First-principles data

reaction WHCp2* → WH(Cp)* + (Cp)* on W(110)
functional: RPBE//rev-vdW-DF2
remark: this method puts whole depositions too far uphill
energy change of the surface reaction, each species adsorbed on its own: -0.48 eV

cubic carbon (C) (Fd-3m), silicon interstitial defect (Si_i), neutral, 2 unpaired electrons
functional: HSE06 (partly with r²SCAN force constants) + T-matrix and Boltzmann transport
remark: the same calculation in r2SCAN missed its lab check; leaves out scattering by the defect's spin or reorientation; rough, as it's largely extrapolated to long waves; from a small supercell, whose images affect the defect strongly
κ_ph (T = 300 K, n_def = 1 × 10²¹ cm⁻³): 213 W/m-K

amorphous In-Ga-Zn-O (In:Ga:Zn = 2:2:1), In atom (neighbours O at 2.09, 2.10 and 2.17 Å; H at 1.75 Å; nearest metal In at 3.42 Å; 1.75 Å from the defect) at interstitial H (charge -1; as H on metal; nearest metals In at 1.7 Å, In at 3.1 Å, In at 3.2 Å, Ga at 3.4 Å and Ga at 3.5 Å)
functional: HSE06 ΔSCF on r²SCAN geometries
remark: not checked against measurements; a learned potential made the glass; usually not the lowest form at this charge; includes a lasting rearrangement of the glass; without the cell's charged background, about 0.2 eV higher per unit of positive charge
In 3d XPS binding energy shift vs. the mean over In atoms in the defect-free film: -0.06 eV

free-standing (001) slab of monoclinic (P21/c) HfO2 with 6 cation layers, 2×1 cell, bare, doped with 1 Ti for Hf per 53 Å² cell, dopants in the middle layers
functional: one-shot HSE06 on r²SCAN+rVV10 orbitals and geometries
remark: not checked against measurements
dissolution energy of rutile TiO2 with displaced host cations forming monoclinic HfO2: 0.328 eV per Ti

short-circuited Ru(0001)/Pca2_1-Hf0.5Zr0.5O2(111)/Ru(0001) heterostructure, 6 cation planes thick, ordered alloy, hcp Ru strained to fit the film, abrupt single-domain model, polarization counted from cubic fluorite, with La in place of all the outermost cations and 1/2 O removed for each outermost cation at its top interface, polarized toward the top interface, at the interface that the polarization points away from
functional: r²SCAN+rVV10
remark: not checked against measurements
areal density of O(film)–Ru(electrode) contacts: 11.0 per nm²
d_min(O_film–Ru_electrode): 1.98 angstrom
average O–Ru contact length (O in the film, Ru in the electrode): 2.18 angstrom
areal density of Zr(film)–Ru(electrode) contacts: 17.7 per nm²
d_min(Zr_film–Ru_electrode): 2.97 angstrom
average Zr–Ru contact length (Zr in the film, Ru in the electrode): 3.45 angstrom

amorphous SiO2 with 4.1 OH groups/nm², C atom (in a molecule with no bond to the surface; bonded to 2 H, C and Ru; one of 2 alike) of intact adsorbed (2,4-dimethylpentadienyl)(ethylcyclopentadienyl)ruthenium, coverage 0.69 per nm²
functional: r²SCAN+rVV10
remark: one small patch, and a learned potential made the glass; the surface is metastable, as it has a lower form
C-H bond length (min): 1.08 angstrom
largest bond length d(C–H): 1.09 angstrom
C-C bond distance: 1.43 angstrom
d_C-Ru: 2.18 angstrom
Δz above the uppermost heavy atom of the adsorbate-free surface: 2.2 angstrom

InGaZnO4 with an amorphous structure, O atom (bonded to 4 Zn; 3.18 Å from the defect) at an O vacancy (charge 0; the missing O was bonded to 2 In and 2 Zn; nearest metals In at 1.7 Å, Zn at 1.8 Å, In at 2.4 Å, Ga at 3.0 Å and Zn at 3.5 Å)
functional: DFT (r2SCAN)
remark: such values missed their lab check; a learned potential made the glass; includes a lasting rearrangement of the glass
C_Q(¹⁷O): 2.47 MHz
quadrupolar asymmetry: 0.22

bare (0001) face of ruthenium, AlCl3 adsorbed on a full inhibitor layer of (dimethylamino)trimethylsilane (bound by SiMe3(NMe2) → SiC5H14N* + ½ H2; 1.9 per nm²), 1.57 nm² cell
functional: transition-state theory on rev-vdW-DF2//r²SCAN+rVV10
remark: not checked against measurements; the inhibitors move aside, over an unknown barrier; with estimated vibrations
Arrhenius activation energy of molecular desorption at 250 °C: 1.19 eV
base-10 logarithm of the rate constant for desorption of the intact molecule in s⁻¹ at 150 °C: 2.4
base-10 logarithm of the rate constant for desorption of the intact molecule in s⁻¹ at 250 °C: 5.1
base-10 logarithm of the rate constant for desorption of the intact molecule in s⁻¹ at 350 °C: 6.9

O-site vacancy in the amorphous phase of Ga2O3, 180-atom sample no. 6
functional: HSE06 (relaxed in HSE06)
remark: a learned potential made the glass; not checked against measurements; corrected for the glass's own relaxation
minimax barrier for long-range diffusion starting at the lowest-energy site, charge state +2: 1.78 eV

Si (P63/mmc), Ti on Si's site at the I3 (T2) stacking fault on (0001), charge 0, relative to its site in the bulk
functional: HSE06 on r²SCAN geometries (VASP)
remark: not checked against measurements
segregation energy in a hexagonally stacked layer 1.2 Å from the fault centre: 0.074 eV
E_site at d = 2.0 Å from the fault center (cubic layer): 0.074 eV
E_site at d = 4.3 Å from the fault center (cubic layer): 0.062 eV

CHNH2* → CNH2* + H* on the Si-terminated tetragonal MoSi2(112) surface
functional: optB88-vdW//rev-vdW-DF2
remark: the same calculation in rev-vdW-DF2 missed its lab check; the surface itself rearranges
E_a from the adsorbed reactant: 0.97 eV

hcp Ru(0001) / 11 atomic planes of Ta-terminated WC-type TaN(0001) / hcp Ru(0001) junction, listed from the bottom up, matched at 16:13:16 surface cells, strained by up to 1.4%, each crystal's close-packed rows turned from the last one's by 14° then 14°
functional: DFT (r2SCAN)
remark: an idealized interface
net Bader charge per unit area of the lower Ru: -5.2 e/nm²
TaN net Bader charge per unit interface area: 10.4 e/nm²
areal Bader charge density of the top Ru: -5.2 e/nm²